Simulation summary

| Compound | Symmetry | System | experiment | Theory | Remark | Result |
|---|---|---|---|---|---|---|
| PbSnZnSe3 | I4mm | - | - | BEEF-vdW | - | volume 27.6 Å³/atom |
| hafnium nitride | P63/mmc | -0.75% [0001] uniaxial strain | unstrained HfN (Fm-3m): band gap = 0 eV (a metal, no gap) | HSE06 | - | computed band gap 0.00 eV |
| MgCd2HgS4 | I-42m | +0.8% [100] uniaxial strain | - | PBEsol | - | electron effective mass 0.14 m_e |
| PbGeSe2 | R-3m | - | - | PBEsol | - | volume 24.8 Å³/atom |
| CaPdGa2Ge | I4mm | - | - | r2SCAN | - | formation energy -0.64 eV/atom |
| cubic LuCu5 | - | fixed UCu5 cell | - | r2SCAN | - | mean distance to the nearest neighbour 2.588 Å; mean distance from the Lu site to its 16 nearest neighbours 2.917 Å |
| α-arsenic tritelluride | C2/m | +3% [001] uniaxial strain | unstrained As2Te3 (C2/m): band gap = 1.0 eV (298 K) | HSEsol | - | computed band gap 0.73 eV |
| Ga2AlAs2P | P3m1 | - | - | r2SCAN | - | formation energy -0.52 eV/atom |
| CeAu2Ga2 | I4/mmm | - | - | PBEsol | - | formation energy -0.57 eV/atom |
| Mg2CuScS4 | I-42m | - | - | optB88-vdW | - | electron effective mass 1.12 m_e |
| La2NiSb | Pnma | - | - | PET-OMat-S (machine-learned potential) | without LO-TO splitting | highest zone-center phonon 172 cm-1 |
| CdHg3BeSe5 | Imm2 | - | - | r2SCAN | - | formation energy -0.42 eV/atom |
| Pb2Mg2SSe3 | P4mm | at 3 GPa | - | GLLB-SC | - | hole mass (harmonic mean over directions) 0.297 m_e |
| Pb2SnZnTe4 | P4/mmm | - | - | HSE06 | - | computed band gap 0.00 eV |
| TaHf2Cr4Mo | Pmmm | - | - | N12 | - | density of states within about 0.2 eV of the Fermi level 1.144 states/eV per atom |
| Hf3MnPd12 | P4/mmm | sheared by +1.5% between the [001] and [110] axes | - | HISS | - | magnetic moment 0.30 μB/atom |